Crystal, Symmetry, System, Method, Remark, Result
cubic BaPbO3, Pm-3m, -, r²SCAN, doubtful: it includes the strain energy of another functional's geometry, formation energy from the elements -1.9 eV/atom
GaIn3P2As2, #156, -, r²SCAN, doubtful: it includes the strain energy of another functional's geometry, formation energy from the elements -0.4 eV/atom
K2S2O4ClF, Pm, -3% uniaxial strain along [100], SevenNet-l3i5 (machine-learned potential), -, average volume per atom 21 Å³ per atom
ordered Hf0.25Zr0.75O2, #21, -, PBE, doubtful, hole conductivity effective mass (directional harmonic mean) 2.029 m_e